Within DFT-PBEsol, CrPt7 (I4/mmm) (-1.5% [001] uniaxial strain) (remark: doubtful) is found to have an E_strain of 2.247 meV/atom.